Calculated properties

## MgPdCu in P3m1, #156
DFT (r2SCAN) results
formation energy: -0.37 eV per atom